DFT results

Within DFT (r2SCAN), Pd4Bi3 intermetallic (I4/mmm) is found to have a wavenumber of the lowest-lying optical phonon at the Brillouin zone centre (negative if imaginary) of 26.65 cm^-1.
Within MACE-MPA-0 (machine-learned potential), Au4In2SnSb (gold indium tin antimonide) (I4/mmm) is found to have a wavenumber of the lowest-lying optical phonon at the Brillouin zone centre (negative if imaginary) of 22.79 cm^-1.
Mg4In2N (magnesium indium nitride) (I41/amd) was studied in MACE-MPA-0 (machine-learned potential), where its wavenumber of the lowest-lying optical phonon at the Brillouin zone centre (negative if imaginary) equals 58.19 cm^-1.
Within DFT-PBEsol, CoNiCu (P4/nmm) is found to have a wavenumber of the lowest-lying optical phonon at the Brillouin zone centre (negative if imaginary) of 109.5 cm^-1.
Within PET-OMat-S+D3(BJ) (machine-learned potential), BeCdSn2As4 (beryllium cadmium tin arsenide) (I-4) is found to have a wavenumber of the lowest-lying optical phonon at the Brillouin zone centre (negative if imaginary) of 50.95 cm^-1.
Within SevenNet-l3i5 (machine-learned potential), Co5CuAl6 intermetallic (Cmmm) is found to have a wavenumber of the lowest-lying optical phonon at the Brillouin zone centre (negative if imaginary) of 92.26 cm^-1.
Within DFT-PBEsol, CaScZnGa intermetallic (F-43m) is found to have a wavenumber of the lowest-lying optical phonon at the Brillouin zone centre (negative if imaginary) of 106.5 cm^-1.
BaSrMgPd (R3m) was studied in AM05, where its wavenumber of the lowest-lying optical phonon at the Brillouin zone centre (negative if imaginary) equals 55.44 cm^-1.
Ba2CaAu (R3m) was studied in DFT-PBEsol, where its wavenumber of the lowest-lying optical phonon at the Brillouin zone centre (negative if imaginary) equals 25.36 cm^-1.
Within PET-MAD-S 1.6 (machine-learned potential), Ag2GaAl6 intermetallic (C2/m) (remark: doubtful) is found to have a wavenumber of the lowest-lying optical phonon at the Brillouin zone centre (negative if imaginary) of 88.07 cm^-1.
Within DFT-PBEsol, CdAg2SiSe2Te2 (Fmm2) is found to have a wavenumber of the lowest-lying optical phonon at the Brillouin zone centre (negative if imaginary) of 22.82 cm^-1.
NbHf2CN2 (I4mm) was studied in PET-OMat-S (machine-learned potential), where its wavenumber of the lowest-lying optical phonon at the Brillouin zone centre (negative if imaginary) equals 122.3 cm^-1.